| crystal | space group | method | volume per atom [Å3/atom] |
|---|---|---|---|
| Ca2Pb | Fm-3m | DFT (r2SCAN) | 36.4 |